First-principles data

Task: estimate the r²SCAN result for GdBN2 (No. 167) (remark: the magnetic order is undecided).
Answer: magnetization M 0.00 μB/atom

Task: estimate the r²SCAN result for LaY5Cu4 (2 1 0) (No. 83).
Answer: surface formation energy 1.11 J m⁻²